Calculated properties

Crystal	System	Functional	Remark	Result
uncovered (111) face of aluminum	surface Al atom (bonded to 9 Al, and to F of the adsorbate; 0.2 Å above the adsorbate-free surface's top heavy atom; one of 2 alike) beside the adsorbed product of the step WF5* → WF4* + F* (earlier: WF6 dissociates at its bond to F), adsorption density 0.91 nm⁻²	r²SCAN on r²SCAN+rVV10 geometries	not fully relaxed in its magnetic state; may be in another magnetic state; the product may have lower forms	ground-state Bader charge of Al 0.81 e; final-state Bader charge of Al, including the core-hole charge -0.51 e; range of initial-state Al 2p3/2 core-level shifts among like atoms (max − min) 0.16 eV
pristine surface of amorphous Al2O3	surface Al atom (bonded to 3 O, and to Cl of the adsorbate; 0.5 Å below the adsorbate-free surface's top heavy atom) beside intact adsorbed AlCl3, adsorption density 0.90 nm⁻²	r²SCAN on r²SCAN+rVV10 geometries	one small patch, and a learned potential made the glass; partly dissociated, with a bond stretched by over 18%; a bond of the surface opens	ground-state Bader charge of Al 2.46 e; final-state Bader charge of Al, including the core-hole charge 2.85 e